formula, space group, case, functional, remark, isotropic ²⁷Al hyperfine coupling a [MHz], axial ²⁷Al hyperfine coupling b (A∥ = a + 2b) [MHz]
wurtzite AlN, No. 186, "C at the N position paired with Ge at the Al position, charge +1, spin 1/2, about Cs symmetry, nucleus: Al with 3 N at 1.87 to 1.91 Å and 1 C at 1.97 Å, 1.97 Å from the atom with the most spin, mean of 2 alike", PBEsol on HSE06 geometries, the isotropic part lacks core polarization, -13.8, 3.00
α-Al2O3, R-3c, "Mg on Al's site next to Y on Al's site, charge 0, spin 1/2, about C1 symmetry, nucleus: Al with 6 O at 1.80 to 1.99 Å, 1.97 Å from the atom with the most spin", DD-PBE0 on HSE06 geometries, the isotropic part lacks core polarization, -16.6, -0.51